Calculated properties

amorphous InGaZnO4 (cooled at 3 K/ps), Ga atom (bonded to 4 O; 2.39 Å from the defect) at interstitial H (charge -1; as H on metal; nearest metals Ga at 1.7 Å, Zn at 1.9 Å, Ga at 2.4 Å, Ga at 2.6 Å and Ga at 3.2 Å); r²SCAN (remark: such values missed their lab check; a learned potential made the glass; usually not the lowest form at this charge); quadrupole interaction constant C_Q of the ⁷¹Ga nucleus 30.7 MHz; EFG asymmetry parameter η 0.43